DFT results

gas-phase ligand exchange Ti(CH3)2Cp2 + AlCl3 → Ti(CH3)2CpCl + AlCpCl2 / ωB97X-D3(BJ) / Ti-C distance (reacting bond in the first reactant) 2.36 Å / Ti-C Mayer bond order (reacting bond in the first reactant) 1.91 / Hirshfeld charge on the Ti in the first reactant 0.34 e / Al-Cl distance (reacting bond in the second reactant) 2.07 Å / Al-Cl Mayer bond order (reacting bond in the second reactant) 1.27 / Hirshfeld charge on the Al in the second reactant 0.54 e
precursor complex in the gas-phase ligand metathesis of Ti(CH3)Cl3 with AlCl3 giving TiCl4 and Al(CH3)Cl2, total electron spin 0 / ωB97X-D3(BJ) / Ti-C distance (bond that the reaction breaks) 2.01 Å / Ti-C Mayer bond order (bond that the reaction breaks) 1.24 / Al-Cl distance (bond that the reaction breaks) 2.22 Å / Al-Cl Mayer bond order (bond that the reaction breaks) 0.74 / Ti-Cl distance (bond that the reaction forms) 2.45 Å / Ti-Cl Mayer bond order (bond that the reaction forms) 0.59